DFT results

Q: What does r²SCAN ΔSCF give for an In atom (neighbours O at 2.02, 2.04, 2.12 and 2.13 Å; nearest metal Ga at 3.17 Å; 2.48 Å from the defect) at an O vacancy (charge +2; the missing O was bonded to 1 In, 2 Ga and 1 Zn; nearest metals Ga at 1.9 Å, Ga at 2.0 Å, Zn at 2.1 Å, In at 2.5 Å and Zn at 3.7 Å) in amorphous InGaZnO4 of low density (5.24 g/cm³) (remark: not checked against measurements; a learned potential made the glass; includes a lasting rearrangement of the glass; without the cell's charged background, about 0.2 eV higher per unit of positive charge)?
A: The indium 3d core-level binding energy minus its mean value in the film without defects is 0.57 eV.

Q: What does r²SCAN ΔSCF on HSE06 geometries give for an In atom (bonded to 4 O at 2.03 to 2.12 Å; 3.5 Å from the defect's centre; 4.9 Å into the amorphous In3GaZn2O8 from the interface) at an O vacancy with added 2 H (charge +2; 2.0 Å into the amorphous In3GaZn2O8 from the interface) in a stack of bilayer of a-Al₂O₃ on top of a-In₃GaZn₂O₈ (remark: atoms' shifts narrowly missed their lab check; one small model of the interface; includes a wider rearrangement of the stack; the passivant doesn't stay bonded at the defect)?
A: The In 3d BE shift (reference: mean peak position inside the amorphous In₃GaZn₂O₈, defect absent) is 0.86 eV.

Task: estimate the LAK ΔSCF on r²SCAN geometries result for an In atom (neighbours O at 2.09, 2.10, 2.15, 2.16, 2.19 and 2.58 Å; nearest metal Zn at 3.03 Å) in amorphous In-Ga-Zn oxide (In:Ga:Zn = 2:1:1) (defect-free, quenched sample 7) (remark: not checked against measurements; a learned potential made the glass).
Answer: indium 3d core-level binding energy minus its mean value in the film without defects -0.29 eV

Task: estimate the LAK ΔSCF on r²SCAN geometries result for an In atom (with a share of the trapped electrons; neighbours O at 2.15, 2.22 and 2.49 Å; nearest metal Zn at 2.96 Å; 3.93 Å from the defect) at interstitial H (charge -1; as a hydroxyl; nearest metals Zn at 2.4 Å, Zn at 2.4 Å, Zn at 2.6 Å, In at 2.6 Å and In at 2.7 Å) in amorphous oxide with a metal composition of In:Ga:Zn = 3:1:2 (remark: not checked against measurements; a learned potential made the glass; it may ionize in a larger cell; metals trap two of the electrons, and in HSE06 such forms are almost never as stable as charge +1; without the cell's charged background, about 0.2 eV higher per unit of positive charge).
Answer: indium 3d core-level binding energy minus its mean value in the film without defects -0.82 eV

Q: What does r²SCAN ΔSCF give for an In atom (neighbours O at 2.04, 2.12, 2.12 and 2.31 Å; H at 1.87 Å; nearest metal Zn at 3.19 Å; 1.87 Å from the defect) at an O vacancy holding one H (charge +1; as H on metal; the missing O was bonded to 3 In and 1 Zn; nearest metals In at 2.0 Å, In at 2.2 Å, Zn at 2.3 Å, In at 2.4 Å and Zn at 3.2 Å) in amorphous oxide with a metal composition of In:Ga:Zn = 4:1:1 (remark: not checked against measurements; a learned potential made the glass; without the cell's charged background, about 0.2 eV higher per unit of positive charge)?
A: The indium 3d core-level binding energy minus its mean value in the film without defects is 0.19 eV.

Task: estimate the HSE06 ΔSCF on r²SCAN geometries result for an In atom (with a share of the trapped electrons; neighbours O at 2.15, 2.29 and 2.39 Å; nearest metal Zn at 2.67 Å; 1.36 Å from the defect) at an O vacancy (charge 0; the missing O was bonded to 1 In, 1 Ga and 1 Zn; nearest metals In at 1.4 Å, Zn at 1.9 Å, Zn at 2.7 Å, Ga at 3.1 Å and In at 3.4 Å) in amorphous oxide with a metal composition of In:Ga:Zn = 4:2:3 (remark: not checked against measurements; a learned potential made the glass).
Answer: indium 3d core-level binding energy minus its mean value in the film without defects -0.30 eV

Task: estimate the r²SCAN ΔSCF on HSE06 geometries result for an In atom (bonded to 1 H at 1.80 Å, 2 O at 2.23 to 2.39 Å and 2 As at 2.59 to 2.63 Å; 1.0 Å into the InAs from the interface) in a stack of Al2O3 on In-terminated InAs(001) (remark: atoms' shifts narrowly missed their lab check; one small model of the interface).
Answer: ΔBE(In 3d) vs. the InAs interior mean -0.16 eV

Task: estimate the PBEsol ΔSCF on r²SCAN geometries result for Te_O in bixbyite indium(III) oxide (charge +2, atom: In with 4 O at 2.05 to 2.17 Å and 1 Te at 2.60 Å, 2.6 Å from the defect) (remark: such values missed their lab check, which had only other elements).
Answer: In 3d core-level shift relative to the same site in the perfect crystal 0.96 eV and ΔE_B(In 3d) relative to the perfect-crystal In site average 0.97 eV

Q: What does PBEsol ΔSCF on r²SCAN geometries give for Inᵢ in indium phosphide (InP) (charge +1, atom: In with 4 P at 2.53 to 2.69 Å and 1 In at 3.09 Å, bonded to the defect's own In) (remark: such values missed their lab check, which had only other elements; one k-point can split like atoms by about 0.3 eV)?
A: The In 3d BE shift vs. pristine crystal is 0.35 eV.

Task: estimate the LAK ΔSCF on r²SCAN geometries result for an In atom (with a share of the trapped electrons; neighbours O at 2.08, 2.12, 2.17 and 2.17 Å; nearest metal Ga at 2.77 Å; 2.55 Å from the defect) at an O vacancy holding one H (charge -1; as H on metal; the missing O was bonded to 1 In and 2 Zn; nearest metals Zn at 1.9 Å, Zn at 1.9 Å, In at 2.5 Å, Zn at 3.0 Å and Ga at 3.1 Å) in amorphous In-Ga-Zn oxide (In:Ga:Zn = 1:1:4) (remark: not checked against measurements; a learned potential made the glass; metals trap two of the electrons, and in HSE06 such forms are almost never as stable as charge +1; includes a lasting rearrangement of the glass; without the cell's charged background, about 0.2 eV higher per unit of positive charge).
Answer: indium 3d core-level binding energy minus its mean value in the film without defects -0.26 eV

Task: estimate the HSE06 ΔSCF on r²SCAN geometries result for an In atom (with a share of the trapped electrons; neighbours O at 2.08, 2.11 and 2.26 Å; nearest metal Ga at 2.65 Å; 3.22 Å from the defect) at interstitial H (charge -1; as a hydroxyl; nearest metals Ga at 2.5 Å, Ga at 2.5 Å, Ga at 2.5 Å, In at 2.5 Å and Ga at 3.1 Å) in a-InGaO (In:Ga = 1:1) (remark: not checked against measurements; a learned potential made the glass; metals trap two of the electrons, and in HSE06 such forms are almost never as stable as charge +1; includes a lasting rearrangement of the glass; without the cell's charged background, about 0.2 eV higher per unit of positive charge).
Answer: indium 3d core-level binding energy minus its mean value in the film without defects -0.36 eV

Q: What does HSE06 ΔSCF on r²SCAN geometries give for an In atom (with a share of the trapped electrons; neighbours O at 2.07, 2.13, 2.18 and 2.37 Å; nearest metal In at 2.88 Å; 2.19 Å from the defect) at an O vacancy holding one H (charge -1; as H on metal; the missing O was bonded to 4 In; nearest metals In at 2.0 Å, In at 2.1 Å, In at 2.2 Å, In at 2.8 Å and Ga at 3.3 Å) in a-InGaO (In:Ga = 1:2) (remark: not checked against measurements; a learned potential made the glass; metals trap two of the electrons, and in HSE06 such forms are almost never as stable as charge +1; without the cell's charged background, about 0.2 eV higher per unit of positive charge)?
A: The indium 3d core-level binding energy minus its mean value in the film without defects is -0.46 eV.

Task: estimate the HSE06 ΔSCF on r²SCAN geometries result for an In atom (neighbours O at 2.01, 2.06, 2.11 and 2.15 Å; nearest metal Ga at 3.27 Å; 3.5 Å from the defect) at interstitial H (charge +1; as a hydroxyl; nearest metals Ga at 2.4 Å, Ga at 2.7 Å, In at 2.8 Å, Ga at 3.1 Å and Ga at 3.4 Å) in amorphous In-Ga-Zn oxide (In:Ga:Zn = 3:2:1) (remark: not checked against measurements; a learned potential made the glass; without the cell's charged background, about 0.2 eV higher per unit of positive charge).
Answer: indium 3d core-level binding energy minus its mean value in the film without defects 0.72 eV

Task: estimate the r²SCAN ΔSCF result for Sn_Zn–In_Zn in zinc oxide (ZnO) (charge +1, atom: In with 4 O at 2.07 to 2.12 Å, part of the defect) (remark: such values missed their lab check, which had only other elements; less sure, as charge may have moved towards the hole).
Answer: In 3d BE shift referenced to the indium-on-zinc defect with charge +1 -0.41 eV and In 3d XPS shift due to final-state effects (referenced to indium substituting for zinc in the +1 charge state) -0.38 eV

Task: estimate the HSE06 ΔSCF result for an In atom (bonded to 4 As at 2.61 to 2.62 Å; 8.4 Å into the In0.5Ga0.5As from the interface) in a stack of Al2O3 on As-terminated In0.5Ga0.5As(001) (remark: atoms' shifts narrowly missed their lab check; one small model of the interface; the alloy is an ordered stand-in).
Answer: ΔBE(In 3d) vs. the In₀.₅Ga₀.₅As interior mean -0.01 eV

Q: What does HSE06 ΔSCF on r²SCAN geometries give for a metal with a share of the trapped electrons at an O vacancy (charge 0) in amorphous oxide with a metal composition of In:Ga:Zn = 1:1:2 (remark: not checked against measurements; a learned potential made the glass; some sites may ionize in a larger cell; some sites aren't minima in HSE06; some sites include a lasting rearrangement of the glass)?
A: The average In 3d binding energy shift for 12 sites occupied by In, with respect to the In average in the defect-free film is -0.36 eV, the In 3d binding energy minus its mean value in the defect-free film (minimum over 12 In sites) is -0.78 eV, the shift in In 3d core-electron binding energy (ΔCEBE) from the In average of the film without defects, maximum of 12 indium sites is -0.12 eV and the 1σ spread of the In 3d core-level binding-energy shift over 12 sites where that atom is In is 0.23 eV.

Q: What does r²SCAN ΔSCF give for an In atom (with a share of the trapped electrons; neighbours O at 2.12, 2.27, 2.29, 2.34 and 2.36 Å; nearest metal Zn at 2.84 Å; 2.01 Å from the defect) at an O vacancy (charge 0; the missing O was bonded to 3 In; nearest metals In at 2.0 Å, Zn at 2.2 Å, In at 2.4 Å, In at 2.5 Å and In at 2.9 Å) in amorphous oxide with a metal composition of In:Ga:Zn = 5:1:3 (remark: not checked against measurements; a learned potential made the glass; the structure isn't a minimum in HSE06; it may ionize in a larger cell)?
A: The indium 3d core-level binding energy minus its mean value in the film without defects is -0.69 eV.

Task: estimate the HSE06 ΔSCF on r²SCAN geometries result for an In atom (with a share of the trapped electrons; neighbours O at 2.19, 2.25, 2.25, 2.28 and 2.31 Å; nearest metal Ga at 2.76 Å; 1.67 Å from the defect) at an O vacancy (charge 0; the missing O was bonded to 1 In, 2 Ga and 1 Zn; nearest metals Ga at 1.6 Å, In at 1.7 Å, Ga at 2.5 Å, Zn at 2.6 Å and In at 3.8 Å) in amorphous oxide with a metal composition of In:Ga:Zn = 1:2:1 (remark: not checked against measurements; a learned potential made the glass).
Answer: indium 3d core-level binding energy minus its mean value in the film without defects -0.43 eV

Q: What does LAK ΔSCF on r²SCAN geometries give for an In atom (with a share of the trapped electrons; neighbours O at 2.11, 2.15 and 2.17 Å; nearest metal In at 2.71 Å; 2.01 Å from the defect) at an O vacancy holding one H (charge -1; as H on metal; the missing O was bonded to 2 In and 1 Ga; nearest metals In at 2.0 Å, In at 2.0 Å, In at 3.4 Å, In at 3.4 Å and In at 3.5 Å) in amorphous In-Ga oxide (In:Ga = 3:1) (remark: not checked against measurements; a learned potential made the glass; metals trap two of the electrons, and in HSE06 such forms are almost never as stable as charge +1; without the cell's charged background, about 0.2 eV higher per unit of positive charge)?
A: The indium 3d core-level binding energy minus its mean value in the film without defects is -0.15 eV.

Q: What does LAK ΔSCF on r²SCAN geometries give for an In atom (with a share of the trapped electrons; neighbours O at 2.08, 2.17, 2.21 and 2.29 Å; nearest metal In at 2.82 Å; 2.67 Å from the defect) at interstitial H (charge -1; as a hydroxyl; nearest metals Zn at 2.4 Å, Ga at 2.5 Å, In at 2.7 Å, In at 2.7 Å and In at 2.7 Å) in amorphous oxide with a metal composition of In:Ga:Zn = 2:1:3 (remark: not checked against measurements; a learned potential made the glass; metals trap two of the electrons, and in HSE06 such forms are almost never as stable as charge +1; includes a lasting rearrangement of the glass; without the cell's charged background, about 0.2 eV higher per unit of positive charge)?
A: The indium 3d core-level binding energy minus its mean value in the film without defects is -0.13 eV.

Task: estimate the LAK ΔSCF on r²SCAN geometries result for an In atom (neighbours O at 2.09, 2.10, 2.16 and 2.16 Å; H at 1.91 Å; nearest metal In at 3.19 Å; 1.91 Å from the defect) at interstitial H (charge -1; as H on metal; nearest metals In at 1.9 Å, In at 1.9 Å, Ga at 2.5 Å, Ga at 2.6 Å and In at 3.2 Å) in amorphous In-Ga oxide (In:Ga = 2:1) (remark: not checked against measurements; a learned potential made the glass; usually not the lowest form at this charge; includes a lasting rearrangement of the glass; without the cell's charged background, about 0.2 eV higher per unit of positive charge).
Answer: indium 3d core-level binding energy minus its mean value in the film without defects 0.43 eV